Computed values

Within rev-vdW-DF2, the band of the O-H stretch of hydrogen-bonded OH bonded to two Al and Hf (2 modes per cell) at the reacting site before the step O-HfCl3* + H2O → O-HfCl2(OH)* + HCl (earlier: HfCl4 binds at O-H and loses Cl as HCl) on surface-hydroxylated α-Al₂O₃(0001) with bridge-bonded OH at an areal density of 15.3 nm⁻² (A_cell = 1.4 nm²) (remark: not checked against measurements) is found to have an infrared intensity (per cell, field normal to the surface) of 14 km/mol.
Within DFT-LDA, h-BN-like AlN constrained to flat layers with 25% cation-site In forming continuous columns along [0001] (relaxed lattice, Al₃₆In₁₂N₄₈ simulation cell) (remark: not checked against measurements) is found to have a lattice constant a of 3.371 Å and a lattice constant c of 4.389 Å.
a fully strained (unrelaxed in-plane) epitaxial Ir layer on V(110) was studied in rev-vdW-DF2 (remark: the same calculation in r2SCAN+rVV10 missed its lab check on wetting), where its energy per atom to add monolayer 1 from the unstrained bulk metal (negative if it wets) equals -0.58 eV, its energy per atom to add monolayer 2 from the unstrained bulk metal equals 0.64 eV, its energy per atom to add monolayer 3 from the unstrained bulk metal equals 0.45 eV, its change in surface energy from the first monolayer, against the bulk metal equals -1.47 J/m², its binding energy per atom of the first monolayer against free atoms (positive if bound) equals 8.29 eV and its energy per atom to bury the first monolayer under the substrate's top layer equals 0.38 eV.
the layered hexagonal polymorph of Zn₀.₆₇Mg₀.₃₃O (kept unbuckled) with sodium on 4.17% of the metal sites and 2.08% of the oxygen sites vacant for charge balance (zero stress, one Zn₃₀Mg₁₆Na₂O₄₇ special quasirandom structure (SQS)) was studied in HSE06 on r²SCAN+rVV10 geometries (remark: this method missed its lab check), where its computed band gap (counting any defect levels) equals 2.82 eV.
B-doped polar orthorhombic Hf₀.₅Zr₀.₅O₂ (Pca2₁) with B on 6.25% of cation sites and charge-compensating vacancies on 1.56% of O sites (0 GPa, Hf₁₅Zr₁₅B₂O₆₃ quasirandom supercell, single configuration, single domain, 1-axis on the long axis, 3-axis on the polarization vector as defined from cubic fluorite) was studied in r2SCAN meta-GGA (remark: not checked against measurements), where its elastic constant C11 equals 318 GPa, its elastic constant C22 equals 360 GPa, its elastic constant C33 equals 374 GPa, its elastic constant C23 equals 119 GPa, its elastic constant C13 equals 101 GPa and its elastic constant C12 equals 116 GPa.
Within RPBE//rev-vdW-DF2, the surface reaction CH₂CH_ads → C₂H₂_ads + H_ads on RhAl(110), Al/Rh termination is found to have an activation barrier from the adsorbed reactant of 0.80 eV.
Within r²SCAN on HSE06 geometries, Au on Si's site next to B on Si's site in diamond cubic Si (space group Fd-3m) (charge +1, spin 1/2, about C3v symmetry, nucleus: Si with 1 B at 2.06 Å and 3 Si at 2.38 to 2.39 Å, 2.06 Å from the atom with the most spin, mean of 3 alike) (remark: sensitive to the k-mesh; rough, as it's sensitive to the k-mesh; the isotropic part lacks core polarization) is found to have an isotropic ²⁹Si hyperfine coupling a of 11.0 MHz and an axial ²⁹Si hyperfine coupling b (A∥ = a + 2b) of -0.81 MHz.
the reaction HCl* → Cl* + H* on Si-terminated CoSi2(111) precovered with 5.4 SiCl per nm² (lateral cell area: 1.12 nm²) was studied in harmonic transition-state theory on r²SCAN+rVV10//rev-vdW-DF2 (remark: the same calculation in rev-vdW-DF2 missed its lab check on clean surfaces' barriers), where its log10 of the forward rate constant in s⁻¹ (200 °C) equals 10.2, its log10 of the forward rate constant in s⁻¹ (300 °C) equals 10.5, its log10 of the forward rate constant in s⁻¹ (400 °C) equals 10.8, its log10 of the backward rate constant in s⁻¹ (300 °C, per site at unit coverages) equals 3.7 and its log10 of the reaction probability per collision from the gas (300 °C, if the layer doesn't block it) equals -1.0.
Within transition-state theory on r²SCAN+rVV10, the reaction O-InMe2* + O3 → O-InMe(OOOMe)* (oxidant's insertion; following O-H* + InMe3 → O-InMe2* + CH4; the grafted In is bonded to one O and one OH of the surface) on hydroxylated (101) surface of α-cristobalite SiO₂, 4.9 OH nm⁻², all single silanols (lateral cell area of 1.63 nm²) (remark: not checked against measurements; one determinant describes ozone poorly; the surface has already gained unpaired spins) is found to have a log10 of the rate constant of crossing the barrier in s⁻¹ (from the adsorbed state, 100 °C) of 12.0 and a log10 of the rate constant of crossing the barrier in s⁻¹ (from the adsorbed state, 400 °C) of 12.2.
Within PBEsol ΔSCF on HSE06 geometries, a Si atom (bonded to 3 O at 1.60 to 1.63 Å and 1 Si at 2.33 Å; 0.7 Å into the Si from the interface) in a stack of Si4O5N2 on Si(001) (remark: atoms' shifts narrowly missed their lab check; one small model of the interface; the frozen core made Si's shifts 12% too large in test molecules) is found to have a core-level Si 2p binding-energy shift (relative to the mean line inside the Si) of 1.78 eV, an initial-state part of the Si 2p shift (relative to the mean line inside the Si) of 0.66 eV and a final-state (screening) part of the Si 2p shift (relative to the mean line inside the Si) of 1.12 eV.
Within scalar-relativistic r²SCAN, an isolated neutral Li–Co atom pair (lowest-energy electronic state found) is found to have a highest occupied orbital energy (0.3 Å apart) of -5.71 eV, a highest occupied orbital energy (0.35 Å apart) of -5.13 eV, a highest occupied orbital energy (0.4 Å apart) of -4.61 eV, a highest occupied orbital energy (0.45 Å apart) of -4.19 eV, a highest occupied orbital energy (0.5 Å apart) of -3.88 eV and a highest occupied orbital energy (0.6 Å apart) of -3.49 eV.
the gas-phase reaction Li(OtBu) → Li(OH) + Me2C=CH2 was studied in transition-state theory on PBE0-D3(BJ) (remark: not checked against measurements), where its log10 of the high-pressure rate constant in s⁻¹ (200 °C) equals -12.5, its log10 of the high-pressure rate constant in s⁻¹ (300 °C) equals -7.8 and its log10 of the high-pressure rate constant in s⁻¹ (400 °C) equals -4.6.
Within r²SCAN+rVV10, BF₃ on an unsupported h-BN monolayer (undissociated, 0.74 molecules/nm²) (remark: not checked against measurements) is found to have an adsorption energy (negative if bound) of -0.28 eV.
Within rev-vdW-DF2, a parallel bilayer of MoSi2N4 sliding from AbBcBbA BcCaCcB to AbBcBbA CaAbAaC stacking (stacking listed bottom to top, anions in uppercase) (remark: not checked against measurements) is found to have a lattice constant (fixed at the lone layer's) of 2.903 Å, a change in the electrostatic potential step (vacuum above minus below) of -271.8 mV, a switchable 2D polarization (half the magnitude of the change in the vertical dipole per area) of 1.203 pC/m, a 2D elastic constant C11 of one layer of 538.8 N/m and a 2D elastic constant C12 of one layer of 154.8 N/m.
Within DFT-LDA, Ca-doped polar orthorhombic Hf₀.₅Zr₀.₅O₂ (Pca2₁) with Ca on 3.12% of cation sites and charge-compensating vacancies on 1.56% of O sites (film orientation (111), biaxial strain -2%, one Zr₁₆Hf₁₅CaO₆₃ SQS, switching path: uniform, via tetragonal) (remark: not checked against measurements; the tetragonal structure is distorted) is found to have a switching barrier of 44.5 meV per formula unit, an energy of the reversed state relative to the start, with the dopants left in place of 23.3 meV per formula unit and a spontaneous polarization (half the charge switched along c) of 54.1 μC/cm².
Within PBE0-D3(BJ)//ωB97X-D3(BJ), the gas-phase ion-pair formation e⁻ + GaBr3(CO) → GaBr3⁻ + CO⁺ + e⁻ (remark: not checked against measurements) is found to have a thermochemical threshold energy at 0 K of 12.22 eV.
a short-circuited RuAl(110)/Hf₀.₅Zr₀.₅O₂(001)/RuAl(110) capacitor with a ferroelectric Pca2_1 film (8 cation planes thick, ordered alloy, CsCl-type RuAl strained to fit the film, abrupt single-domain model, polarization counted from cubic fluorite, planes counted from the interface that the polarization points away from) was studied in r²SCAN+rVV10 (remark: not checked against measurements), where its density of states at the Fermi level in cation plane 7 equals 0.0046 per eV per cation and its density of states at the Fermi level in cation plane 8 equals 0.092 per eV per cation.
CCH₂CHC adsorbed on the Rh(211) surface was studied in rev-vdW-DF2, where its shortest bond from adsorbate C to surface Rh equals 1.92 Å, its longest C-C bond length within the adsorbate equals 1.51 Å and its longest C-H bond length within the adsorbate equals 1.11 Å.
the elementary step cyclo[CH(SiH₂)CHCHCHCH]* → cyclo[CH(SiH)CHCHCHCH]* + H* over Si-terminated MoSi₂(112) (tetragonal phase) was studied in optB88-vdW//rev-vdW-DF2 (remark: the same calculation in rev-vdW-DF2 missed its lab check; the surface itself rearranges; the saddle has no imaginary mode on a rigid slab), where its activation barrier from the adsorbed reactant equals 0.55 eV.
Within RPBE, the fcc Rh(111)/TiN(001)/fcc Rh(111) junction with 2 atomic layers of rock-salt TiN (stack listed bottom to top, 16:11:16 surface unit cells, maximum strain 1.6%, twist between close-packed rows of successive crystals 4° then 4°, leads aligned) (remark: the same calculation in r2SCAN missed its lab check; an idealized interface) is found to have a work of adhesion (between the TiN and the upper Rh) of 1.36 J/m².
An oxygen divacancy in hexagonal La₂O₃ (space group P3̄m1) (charge +1, spin 1/2, on the O site with 6 La at a mean 2.73 Å and the O site with 4 La at a mean 2.39 Å, about Cs symmetry, nucleus: O with 6 La at 2.55 to 2.80 Å, 6.18 Å from the atom with the most spin, mean of 2 alike) was studied in HSE06 hybrid DFT, where its isotropic ¹⁷O hyperfine coupling a equals -4.81 MHz, its axial ¹⁷O hyperfine coupling b (A∥ = a + 2b) equals -0.70 MHz, its quadrupole coupling eQVzz/h of ¹⁷O equals 0.44 MHz, its field-gradient asymmetry η equals 0.82, its net spin on the atom (in its Voronoi cell) equals 0.006 electrons and its net s spin on the atom (in its PAW sphere) equals 0.001 electrons.
the gas-phase dissociative ionization e⁻ + CuH(hfac) → CuH + hfac⁺ (rearranged) + 2 e⁻ (hfac: hexafluoroacetylacetonato) was studied in r²SCAN-D4//ωB97X-D3(BJ) (remark: not checked against measurements), where its thermochemical threshold energy at 0 K equals 13.19 eV.
Within r²SCAN+rVV10, Sr-doped monoclinic Hf₀.₇₅Zr₀.₂₅O₂ (P21/c) with Sr on 6.25% of cation sites and charge-compensating vacancies on 3.12% of O sites (zero stress, one Hf₂₃Zr₇Sr₂O₆₂ special quasirandom structure (SQS)) is found to have a monoclinic angle of 98.8 degrees and a volume per cation site of 34.84 Å³.
An In atom (bonded to 6 O at 2.14 to 2.30 Å) in InGaZnO₄ (amorphous, quench rate = 270 K/ps) (quenched structure 7, no defects) was studied in LAK on r²SCAN geometries (remark: such values missed their lab check, which had only other elements; a learned potential made the glass), where its quadrupole coupling C_Q of ¹¹⁵In equals -134 MHz.